DFT results

| Formula | Space group | Functional | Theoretical density [g cm⁻³] | DOS at E_F [per eV per atom] |
|---|---|---|---|---|
| Sr2Ni2GeN | Immm | DFT (PBEsol) | 5.61 | 0.88 |